Computed values

compound, case, theory, remark, distance from the attacked Nb to the leaving O [Å], distance from the attacked Nb to the molecule's S [Å], distance from the molecule's S to the transferred H [Å], distance from the leaving O to the transferred H [Å]
amorphous-phase Nb2O5, "reaction Nb-O + H2S → Nb-SH + H-O of one molecule with one Nb-O bond, reaction product for a single bond of length 3.39 Å selected for low TS energy, target Nb bound to 5 O, departing O bound to 2 Nb at 113° and 134° from the bond", r2SCAN+rVV10, a learned potential made the glass; other bonds change too; the attacked bond doesn't fully break, 3.37, 2.75, 2.64, 0.99